DFT results

We ran HSE on CaSO₃ [P2₁/c, monoclinic] and found that its calculated direct band gap is 6.56 eV and its calculated electronic band gap Eg with SOC included is 6.45 eV.

We ran r2SCAN+rVV10 on C₆H₈CuN₆O₈ [P2₁/c, monoclinic] and found that its fully spin-polarised energy range at the top of the valence band is 0.03 eV and its energy of the other spin channel's band edge above the conduction band minimum is 0.65 eV.